Simulation summary

hexagonal lanthana, V_La defect, charge -2, spin 1/2, about Cs symmetry, nucleus: La with 7 O at 2.29 to 2.93 Å, 4.86 Å from the atom with the most spin / DD-PBE0 on HSE06 geometries (remark: this charge is never the stable one; the state is in doubt; the isotropic part lacks core polarization) / isotropic ¹³⁹La hyperfine coupling a 31.2 MHz / axial ¹³⁹La hyperfine coupling b (A∥ = a + 2b) 15.1 MHz